Simulation summary

NbSSe [P$\bar{6}$m2], -1.5% biaxial strain parallel to (0001) by PBE+D3(BJ) → lattice strain perpendicular to the (0001) planes 0.636 %
Ba$_2$NF [P$\bar{3}$m1], +1.5% biaxial strain parallel to (0001) by GGA-PBE → lattice strain perpendicular to the (0001) planes -0.485 %
intermetallic HfAuGa [P$\bar{6}$m2], +3% biaxial strain parallel to (0001) by GGA-PBE → lattice strain perpendicular to the (0001) planes -2.367 %
Fe3GeS4O [P-6m2], +2.4% biaxial strain in the (0001) plane by GGA-PBE → lattice strain perpendicular to the (0001) planes -0.814 %
Hf$_4$ZrN$_5$ (hafnium zirconium nitride) [R$\bar{3}$m], -0.5% biaxial strain parallel to (0001) by GGA-PBEsol → lattice strain perpendicular to the (0001) planes 0.453 %
B2 Pr1 Ru3 [P6/mmm], -2% biaxial strain in the (0001) plane by GGA-PBEsol → lattice strain perpendicular to the (0001) planes 1.615 %
YAuO2 [P63/mmc], -1.5% biaxial strain in the (0001) plane by GGA-PBE → lattice strain perpendicular to the (0001) planes 1.002 %
high quartz (SiO$_2$), +2.4% biaxial strain parallel to (0001) by GGA-PBE → lattice strain perpendicular to the (0001) planes -2.922 %
ReAg$_2$Cl$_6$ (rhenium silver chloride) [R$\bar{3}$], -0.8% biaxial strain parallel to (0001) by rev-vdW-DF2 → lattice strain perpendicular to the (0001) planes 0.680 %
Mg$_2$PBr [P3m1], -3.6% biaxial strain parallel to (0001) by GGA-PBE → lattice strain perpendicular to the (0001) planes 1.696 %
Li2TaNbO6 [R-3], +1% biaxial strain in the (0001) plane by GGA-PBEsol → lattice strain perpendicular to the (0001) planes -0.722 %
ZrV$_2$SSe$_5$ [P3m1], -1.2% biaxial strain parallel to (0001) by PBE+D3(BJ) → lattice strain perpendicular to the (0001) planes 0.791 %
C1 Hf2 Mo1 N2 [P3m1], -1.5% biaxial strain in the (0001) plane by GGA-PBEsol → lattice strain perpendicular to the (0001) planes 1.372 %
Ru$_3$Ni$_5$Ge$_2$Si$_2$ [P3m1], -0.8% biaxial strain parallel to (0001) by GGA-PBEsol → lattice strain perpendicular to the (0001) planes 0.790 %
WMoS$_3$Te [P3m1], +1.5% biaxial strain parallel to (0001) by PBE+D3(BJ) → lattice strain perpendicular to the (0001) planes -0.512 %
InGa3O6 [R3], +3% biaxial strain in the (0001) plane by DFT-LDA → lattice strain perpendicular to the (0001) planes -2.450 %
Sn$_2$Pb$_3$Si$_3$ (tin lead silicide) [R3m], -2% biaxial strain parallel to (0001) by GGA-PBE → lattice strain perpendicular to the (0001) planes 1.095 %
C14 NbFe$_2$, +1% biaxial strain parallel to (0001) by GGA-PBE → lattice strain perpendicular to the (0001) planes -0.713 %
rhombohedral LaGaO$_3$ [R$\bar{3}$c], +0.75% biaxial strain parallel to (0001) by GGA-PBEsol → lattice strain perpendicular to the (0001) planes -0.503 %
Sr5Al9 [R-3m], -2% biaxial strain in the (0001) plane by GGA-PBE → lattice strain perpendicular to the (0001) planes 0.983 %
W$_4$Se$_7$Te [P3m1], +1% biaxial strain parallel to (0001) by PBE+D3(BJ) → lattice strain perpendicular to the (0001) planes -0.384 %
Ti2Nb3N5 [P-6m2], +1.6% biaxial strain in the (0001) plane by DFT-LDA → lattice strain perpendicular to the (0001) planes -0.498 %
Ga$_3$B$_3$N$_5$As [P3m1], -0.8% biaxial strain parallel to (0001) by PBE+D3(BJ) → lattice strain perpendicular to the (0001) planes 0.057 %
NaNbSe2 [P63/mmc], +2.4% biaxial strain in the (0001) plane by GGA-PBEsol → lattice strain perpendicular to the (0001) planes -1.587 %
SnSi$_3$ (tin silicide) [R3m], -0.75% biaxial strain parallel to (0001) by GGA-PBEsol → lattice strain perpendicular to the (0001) planes 0.359 %
1T-PtSe2 [P-3m1], +1% biaxial strain in the (0001) plane by PBE+D3(BJ) → lattice strain perpendicular to the (0001) planes -1.332 %
Hf$_2$TiS$_3$Se$_3$ [P3m1], +1.2% biaxial strain parallel to (0001) by PBE+D3(BJ) → lattice strain perpendicular to the (0001) planes -0.499 %
intermetallic NiZnSn$_2$ [P$\bar{3}$m1], -3% biaxial strain parallel to (0001) by GGA-PBE → lattice strain perpendicular to the (0001) planes 2.234 %
intermetallic RuNi [R$\bar{3}$m], +2% biaxial strain parallel to (0001) by r²SCAN → lattice strain perpendicular to the (0001) planes -1.201 %
Mo2 Re1 S6 [P3m1], +3% biaxial strain in the (0001) plane by PBE+D3(BJ) → lattice strain perpendicular to the (0001) planes -2.116 %
MgZn$_2$O$_3$ (magnesium zinc oxide) [P3m1], +1.5% biaxial strain parallel to (0001) by GGA-PBE → lattice strain perpendicular to the (0001) planes -1.069 %
YLuRu$_6$C$_4$ (yttrium lutetium ruthenium carbide) [P6/mmm], +2.25% biaxial strain parallel to (0001) by r²SCAN → lattice strain perpendicular to the (0001) planes -1.295 %